Simulation summary

ZnBe2S3 in Fdd2, holes by HSE06 + spin-orbit coupling -> Seebeck coefficient α for a doping density of 1e+18/cm³ at 600 K 670 μV/K, Seebeck coefficient α for a doping density of 1e+19/cm³ at 600 K 473 μV/K, Seebeck coefficient α for a doping density of 1e+20/cm³ at 600 K 281 μV/K, Seebeck coefficient α for a doping density of 1e+21/cm³ at 600 K 117 μV/K
ZnSnP2 in P-4m2, holes by r²SCAN + spin-orbit coupling (remark: The undoped crystal's own electrons and holes change the coefficient by 10 μV/K or more up to 10¹⁸ per cm³ at 900 K, and the second set's often at heavier doping and lower temperature too. Those values hang on the gap, and on giving electrons and holes the same relaxation time. r2SCAN usually makes a gap too narrow. HSE06 gives these bands a gap of 1.27 eV) -> Seebeck coefficient α for a doping density of 1e+18/cm³ at 600 K 611 μV/K, Seebeck coefficient α for a doping density of 1e+19/cm³ at 600 K 415 μV/K, Seebeck coefficient α for a doping density of 1e+20/cm³ at 600 K 229 μV/K, Seebeck coefficient α for a doping density of 1e+21/cm³ at 600 K 83 μV/K
Ba3Al3P5 in R-3c, electrons by r²SCAN + spin-orbit coupling -> Seebeck coefficient α for a doping density of 1e+18/cm³ at 600 K -676 μV/K, Seebeck coefficient α for a doping density of 1e+19/cm³ at 600 K -478 μV/K, Seebeck coefficient α for a doping density of 1e+20/cm³ at 600 K -280 μV/K, Seebeck coefficient α for a doping density of 1e+21/cm³ at 600 K -91 μV/K
Sr5SeS4 in C2/m, electrons by HSE06 + spin-orbit coupling -> Seebeck coefficient α for a doping density of 1e+18/cm³ at 600 K -583 μV/K, Seebeck coefficient α for a doping density of 1e+19/cm³ at 600 K -385 μV/K, Seebeck coefficient α for a doping density of 1e+20/cm³ at 600 K -196 μV/K, Seebeck coefficient α for a doping density of 1e+21/cm³ at 600 K -57 μV/K
Ba₂PO₃N in Pnma, conduction electrons by r²SCAN + spin-orbit coupling -> Seebeck coefficient α for a doping density of 1e+18/cm³ at 600 K -686 μV/K, Seebeck coefficient α for a doping density of 1e+19/cm³ at 600 K -488 μV/K, Seebeck coefficient α for a doping density of 1e+20/cm³ at 600 K -292 μV/K, Seebeck coefficient α for a doping density of 1e+21/cm³ at 600 K -114 μV/K
Aurivillius-phase BaBi₂Ta₂O₉ in I4/mmm, p-type carriers by HSE06 + spin-orbit coupling -> Seebeck coefficient α for a doping density of 1e+18/cm³ at 600 K 738 μV/K, Seebeck coefficient α for a doping density of 1e+19/cm³ at 600 K 540 μV/K, Seebeck coefficient α for a doping density of 1e+20/cm³ at 600 K 344 μV/K, Seebeck coefficient α for a doping density of 1e+21/cm³ at 600 K 164 μV/K
NaScS2 in R-3m, electrons by r²SCAN + spin-orbit coupling -> Seebeck coefficient α for a doping density of 1e+18/cm³ at 600 K -674 μV/K, Seebeck coefficient α for a doping density of 1e+19/cm³ at 600 K -476 μV/K, Seebeck coefficient α for a doping density of 1e+20/cm³ at 600 K -282 μV/K, Seebeck coefficient α for a doping density of 1e+21/cm³ at 600 K -116 μV/K
Ca2ZnSi2O7 in P-421m, holes by r²SCAN + spin-orbit coupling -> Seebeck coefficient α for a doping density of 1e+18/cm³ at 600 K 746 μV/K, Seebeck coefficient α for a doping density of 1e+19/cm³ at 600 K 548 μV/K, Seebeck coefficient α for a doping density of 1e+20/cm³ at 600 K 351 μV/K, Seebeck coefficient α for a doping density of 1e+21/cm³ at 600 K 161 μV/K
Sr₂SnS₄ in Ama2, p-type carriers by r²SCAN + spin-orbit coupling -> Seebeck coefficient α for a doping density of 1e+18/cm³ at 600 K 747 μV/K, Seebeck coefficient α for a doping density of 1e+19/cm³ at 600 K 549 μV/K, Seebeck coefficient α for a doping density of 1e+20/cm³ at 600 K 351 μV/K, Seebeck coefficient α for a doping density of 1e+21/cm³ at 600 K 158 μV/K
BaGa₂O₄ in Cmc2₁, conduction electrons by r²SCAN + spin-orbit coupling -> Seebeck coefficient α for a doping density of 1e+18/cm³ at 600 K -458 μV/K, Seebeck coefficient α for a doping density of 1e+19/cm³ at 600 K -264 μV/K, Seebeck coefficient α for a doping density of 1e+20/cm³ at 600 K -100 μV/K
BaAu₂SnS₄ in C222₁, conduction electrons by HSE06 + spin-orbit coupling -> Seebeck coefficient α for a doping density of 1e+18/cm³ at 600 K -467 μV/K, Seebeck coefficient α for a doping density of 1e+19/cm³ at 600 K -273 μV/K, Seebeck coefficient α for a doping density of 1e+20/cm³ at 600 K -110 μV/K, Seebeck coefficient α for a doping density of 1e+21/cm³ at 600 K -40 μV/K
MgAl₂S₄ in R3̄m, p-type carriers by r²SCAN + spin-orbit coupling -> Seebeck coefficient α for a doping density of 1e+18/cm³ at 600 K 723 μV/K, Seebeck coefficient α for a doping density of 1e+19/cm³ at 600 K 525 μV/K, Seebeck coefficient α for a doping density of 1e+20/cm³ at 600 K 328 μV/K, Seebeck coefficient α for a doping density of 1e+21/cm³ at 600 K 133 μV/K
gamma-SeO₂, conduction electrons by HSE06 + spin-orbit coupling -> Seebeck coefficient α for a doping density of 1e+18/cm³ at 600 K -647 μV/K, Seebeck coefficient α for a doping density of 1e+19/cm³ at 600 K -449 μV/K, Seebeck coefficient α for a doping density of 1e+20/cm³ at 600 K -253 μV/K, Seebeck coefficient α for a doping density of 1e+21/cm³ at 600 K -86 μV/K
La₃YSc₄O₁₂ in Pm, p-type carriers by HSE06 + spin-orbit coupling -> Seebeck coefficient α for a doping density of 1e+18/cm³ at 600 K 789 μV/K, Seebeck coefficient α for a doping density of 1e+19/cm³ at 600 K 591 μV/K, Seebeck coefficient α for a doping density of 1e+20/cm³ at 600 K 394 μV/K, Seebeck coefficient α for a doping density of 1e+21/cm³ at 600 K 204 μV/K
PrP in Fm-3m, holes by HSE06 hybrid DFT -> Seebeck coefficient α for a doping density of 1e+18/cm³ at 600 K -6 μV/K, Seebeck coefficient α for a doping density of 1e+19/cm³ at 600 K -5 μV/K, Seebeck coefficient α for a doping density of 1e+20/cm³ at 600 K 2 μV/K, Seebeck coefficient α for a doping density of 1e+21/cm³ at 600 K 41 μV/K
BaWO₄ in Cmcm, conduction electrons by HSE06 + spin-orbit coupling -> Seebeck coefficient α for a doping density of 1e+18/cm³ at 600 K -577 μV/K, Seebeck coefficient α for a doping density of 1e+19/cm³ at 600 K -381 μV/K, Seebeck coefficient α for a doping density of 1e+20/cm³ at 600 K -206 μV/K, Seebeck coefficient α for a doping density of 1e+21/cm³ at 600 K -105 μV/K
Te₂Se in P6₃mc, conduction electrons by r²SCAN + spin-orbit coupling (remark: The undoped crystal's own electrons and holes change the coefficient by 10 μV/K or more up to 10¹⁹ per cm³ at 600 K and up to 10²⁰ at 900 K, and the second set's often at heavier doping and lower temperature too. Those values hang on the gap, and on giving electrons and holes the same relaxation time. r2SCAN usually makes a gap too narrow. HSE06 gives these bands a gap of 0.41 eV) -> Seebeck coefficient α for a doping density of 1e+18/cm³ at 600 K -103 μV/K, Seebeck coefficient α for a doping density of 1e+19/cm³ at 600 K -229 μV/K, Seebeck coefficient α for a doping density of 1e+20/cm³ at 600 K -148 μV/K, Seebeck coefficient α for a doping density of 1e+21/cm³ at 600 K -52 μV/K
CaZn3(CO3)4 in R32, electrons by HSE06 + spin-orbit coupling -> Seebeck coefficient α for a doping density of 1e+18/cm³ at 600 K -650 μV/K, Seebeck coefficient α for a doping density of 1e+19/cm³ at 600 K -452 μV/K, Seebeck coefficient α for a doping density of 1e+20/cm³ at 600 K -259 μV/K, Seebeck coefficient α for a doping density of 1e+21/cm³ at 600 K -99 μV/K
KPrPdO₃ in C2/m, conduction electrons by r²SCAN + spin-orbit coupling (remark: The undoped crystal's own electrons and holes change the coefficient by 10 μV/K or more up to 10¹⁸ per cm³ at 600 K and up to 10¹⁹ at 900 K, and the second set's often at heavier doping and lower temperature too. Those values hang on the gap, and on giving electrons and holes the same relaxation time. r2SCAN usually makes a gap too narrow. In the DFT code and without spin-orbit coupling, HSE06 gives these bands a gap of 2.33 eV) -> Seebeck coefficient α for a doping density of 1e+18/cm³ at 600 K -656 μV/K, Seebeck coefficient α for a doping density of 1e+19/cm³ at 600 K -475 μV/K, Seebeck coefficient α for a doping density of 1e+20/cm³ at 600 K -278 μV/K, Seebeck coefficient α for a doping density of 1e+21/cm³ at 600 K -92 μV/K
C6H8Cl2N2O2Zn in Pc, electrons by HSE06 + spin-orbit coupling (remark: The electrons are so heavy that they may hop rather than move in bands, which the calculation assumes) -> Seebeck coefficient α for a doping density of 1e+18/cm³ at 600 K -753 μV/K, Seebeck coefficient α for a doping density of 1e+19/cm³ at 600 K -554 μV/K, Seebeck coefficient α for a doping density of 1e+20/cm³ at 600 K -356 μV/K, Seebeck coefficient α for a doping density of 1e+21/cm³ at 600 K -152 μV/K
half-Heusler MgCuBi in F-43m, electrons by r²SCAN + spin-orbit coupling (remark: The undoped crystal's own electrons and holes change the coefficient by 10 μV/K or more up to 10²¹ per cm³ at 300 K, up to 10²¹ at 600 K and up to 10²¹ at 900 K, and the second set's often at heavier doping and lower temperature too. Those values hang on the overlap, and on giving electrons and holes the same relaxation time. r2SCAN can close a real gap. HSE06 gives these bands no gap) -> Seebeck coefficient α for a doping density of 1e+18/cm³ at 600 K -7 μV/K, Seebeck coefficient α for a doping density of 1e+19/cm³ at 600 K -7 μV/K, Seebeck coefficient α for a doping density of 1e+20/cm³ at 600 K -7 μV/K, Seebeck coefficient α for a doping density of 1e+21/cm³ at 600 K -12 μV/K
Sr₂LaNbO₆ in P2₁/c, p-type carriers by r²SCAN + spin-orbit coupling (remark: The holes are so heavy that they may hop rather than move in bands, which the calculation assumes) -> Seebeck coefficient α for a doping density of 1e+18/cm³ at 600 K 825 μV/K, Seebeck coefficient α for a doping density of 1e+19/cm³ at 600 K 627 μV/K, Seebeck coefficient α for a doping density of 1e+20/cm³ at 600 K 428 μV/K, Seebeck coefficient α for a doping density of 1e+21/cm³ at 600 K 228 μV/K
cubic Cu₃N, conduction electrons by r²SCAN + spin-orbit coupling (remark: The undoped crystal's own electrons and holes change the coefficient by 10 μV/K or more up to 10¹⁸ per cm³ at 300 K, up to 10¹⁹ at 600 K and up to 10²⁰ at 900 K, and the second set's often at heavier doping and lower temperature too. Those values hang on the gap, and on giving electrons and holes the same relaxation time. r2SCAN usually makes a gap too narrow. HSE06 gives these bands a gap of 0.76 eV) -> Seebeck coefficient α for a doping density of 1e+18/cm³ at 600 K -183 μV/K, Seebeck coefficient α for a doping density of 1e+19/cm³ at 600 K -225 μV/K, Seebeck coefficient α for a doping density of 1e+20/cm³ at 600 K -163 μV/K, Seebeck coefficient α for a doping density of 1e+21/cm³ at 600 K -49 μV/K
MgGaN in P4/nmm, electrons by r²SCAN + spin-orbit coupling (remark: The undoped crystal's own electrons and holes change the coefficient by 10 μV/K or more up to 10²¹ per cm³ at 300 K, up to 10²¹ at 600 K and up to 10²¹ at 900 K, and the second set's often at heavier doping and lower temperature too. Those values hang on the overlap, and on giving electrons and holes the same relaxation time. r2SCAN can close a real gap) -> Seebeck coefficient α for a doping density of 1e+18/cm³ at 600 K -4 μV/K, Seebeck coefficient α for a doping density of 1e+19/cm³ at 600 K -4 μV/K, Seebeck coefficient α for a doping density of 1e+20/cm³ at 600 K -4 μV/K, Seebeck coefficient α for a doping density of 1e+21/cm³ at 600 K -4 μV/K